Computed values

According to r2SCAN meta-GGA, MnPd12Cu3 [P4/mmm] has a N(EF) of 0.92 per eV per atom.

At the r2SCAN meta-GGA level, the molybdenum iron carbide Mo6Fe11C5 [C2/m] shows a formation enthalpy of 0.06 eV atom⁻¹.